{"formula": "Br in place of one Cu atom 3.6 Å below the Cu(100) surface", "xc": "rev-vdW-DF2", "height of Br above the clean surface's top atoms [Å]": -3.55, "displacement of Br from the lattice site [Å]": 0.01, "distance from Br to the nearest Cu [Å]": 2.62, "Bader charge of Br [e]": -0.38, "largest displacement of a host atom [Å]": 0.21}